DFT results

| Crystal | Space group | Theory | Result |
|---|---|---|---|
| KH2S4 | P1 | r²SCAN+rVV10 | ΔEf -0.36 eV/atom |
| In1 Se3 | P1 | r²SCAN+rVV10 | first-neighbor distance r(Se–Se) 2.36 Å; NN In–Se separation 2.54 Å |
| Cu15 Nb2 S20 Ta3 | P-42m | DFT-r2SCAN | energy spacing of the two uppermost valence bands 0.00 eV |
| I6 In1 Na2 Sc1 | R3 | r²SCAN+rVV10 | V/N 38.1 Å^3/atom |